compound & space group & case & theory & vacuum work function [eV] \\
\hline
Al1 Cu1 & P-6m2, no. 187 & (11-20) face, d_slab = 13.8 Å & DFT (r2SCAN) & 4.18 \\